amorphous InGaZnO4 of low density (5.53 g/cm³), O atom (bonded to 2 In, 1 Ga and 1 Zn; to 1 In, 1 Ga and 1 Zn without the defect; 3.32 Å from the defect) at an O vacancy holding one H (charge -1; as H on metal; the missing O was bonded to 2 In and 1 Ga; nearest metals In at 1.4 Å, In at 2.1 Å, Ga at 2.7 Å, Ga at 3.2 Å and Zn at 3.2 Å) by LAK on r2SCAN geometries (remark: such values missed their lab check; a learned potential made the glass; it may ionize in a larger cell; metals trap two of the electrons, and in HSE06 such forms are almost never as stable as charge +1) → quadrupole coupling C_Q of ¹⁷O 4.52 MHz